Computed values

According to DFT-r2SCAN, Nd2Ir2O7 (space group Fd-3m) (species: O2) has an O2 removal energy averaged over the entire O2 content of 6.06 eV per molecule and a theoretical gravimetric O2 release capacity of 14.3 %.